First-principles data

When Fe2O(PO4) (Pnma) is calculated with r2SCAN+U, the hole eff. mass (b direction) is 18 m₀, the hole effective mass along the a axis is 26 m₀ and the hole effective mass along the c axis is 35 m₀.
When Cs8P2S (No. 71) is calculated with HSE06, the calculated Eg is 1.14 eV.
We ran r2SCAN on CaMn2Si2 (I4/mmm) and found that its maximum sphere-projected spin moment is 3.47 Bohr magnetons.
We ran r2SCAN shifted to the HSE06 gap on EuOHI (No. 12) and found that its calculated onset energy in excess of the band gap Eg is 0.43 eV, its optical absorption edge at 10 μm⁻¹ (direct transitions only) is 3.35 eV, its α at 589 nm (direct transitions only) is 0.00 per μm and its theoretical maximum power conversion efficiency of a 0.5 μm thick solar cell from direct absorption is 3.7 %.